Q: What does r2SCAN give for a single layer of NbOI₂-type NbOBr₂ (biaxial strain of -4%, optimized from a polar starting geometry) (remark: not checked against measurements; it has no polar well)?
A: The computed band gap is 1.15 eV.